DFT results

Compound	System	Functional	Remark	Binding energy to the wall (positive if they attract) [eV]
La on the Hf sublattice at the 180° domain boundary on (100) in polar orthorhombic Hf0.5Zr0.5O2 (Pca2_1, No. 29)	with the tetragonal pattern reversed and the polar layers in register, cations ordered in planes that alternate along c, charge -1, defect at (0, 0, 0) of the non-polar parent's cell, one defect per 51 Å² of wall	r2SCAN on r2SCAN+rVV10 geometries	not checked against measurements; the wall slides freely from some places; uncorrected for its images' field, which can attract the wall	0.375
O vacancy at the 180° domain wall on (100) in polar orthorhombic (Pca2₁) ZrO2	same tetragonal distortion in both domains, no polar-layer offset, q = 0, defect at nonpolar parent coordinates (0.25, 0.75, 0.25), 3-coordinate O site, 51 Å² of DW per defect	LDA on r2SCAN+rVV10 geometries	not checked against measurements; the wall slides freely from some places; the fixed cell favours places midway through a step	0.140